LAK on r2SCAN geometries predicts that an In atom (bonded to 5 O; 3.33 Å from the defect) at interstitial H (charge -1; as a hydroxyl; nearest metals Zn at 2.4 Å, In at 2.5 Å, Zn at 2.5 Å, Zn at 2.9 Å and Ga at 3.1 Å) in a-InGaZnO4 (low density, 4.75 g/cc) (remark: such values missed their lab check, which had only other elements; a learned potential made the glass; metals trap two of the electrons, and in HSE06 such forms are almost never as stable as charge +1) has a quadrupole coupling C_Q of ¹¹⁵In of 212 MHz.